Calculated properties

| compound | space group | system | theory | theoretical band gap [eV] |
|---|---|---|---|---|
| monoclinic YAl3N4 | Pm, no. 6 | fixed InAl3N4 cell | DFT (PBEsol) | 2.41 |